Calculated properties

Within HSE, InNbN<sub>2</sub> in P6<sub>3</sub>/mmc, No. 194 is found to have a calculated min. direct gap of 1.57 eV and a bandgap calculated with spin–orbit coupling (SOC) of 0.55 eV.
pyrite-type MgSe<sub>2</sub> in Pa-3, No. 205 was studied in HSE, where its calculated min. direct gap equals 2.86 eV and its bandgap calculated with spin–orbit coupling (SOC) equals 2.62 eV.
NaSr4CuSb2Te2 in Pmmn was studied in r2SCAN+rVV10, where its calculated min. direct gap equals 0.69 eV.
Within r2SCAN+U, Li2MnHfO4 in P41 is found to have a calculated min. direct gap of 3.58 eV.
Ac<sub>2</sub>GaN<sub>3</sub> in C2/c, No. 15 was studied in HSE, where its calculated min. direct gap equals 2.73 eV and its bandgap calculated with spin–orbit coupling (SOC) equals 2.58 eV.
ZnZrN<sub>2</sub> in P2/m, No. 10 was studied in HSE, where its calculated min. direct gap equals 2.60 eV and its theoretical density equals 6.23 g/cm3.
Experimentally, Nd2O3 (C-form, Ia-3) has an optical gap of 4.0 eV (film, 298 K, UV absorption edge). Nd<sub>2</sub>O<sub>3</sub> in R-3c, No. 167 was studied in HSE (remark: 4f levels left out), where its calculated min. direct gap equals 5.60 eV.
Within HSE06+D3, GaNHF in P-3m1, No. 164 is found to have a calculated min. direct gap of 4.08 eV, a bandgap calculated with spin–orbit coupling (SOC) of 4.06 eV, a theoretical density of 3.72 g/cm3 and an E<sub>hull</sub> (compound itself excluded from the hull) of 267 meV atom⁻¹.